N7Ti6Zr (space group I4/mmm, tetragonal) was studied in optB88-vdW, where its density of states within about 0.4 eV of the Fermi level equals 0.431 states/eV per atom.
Al4W (space group Cm, monoclinic) was studied in PBEsol, where its density of states within about 0.4 eV of the Fermi level equals 0.337 states/eV per atom.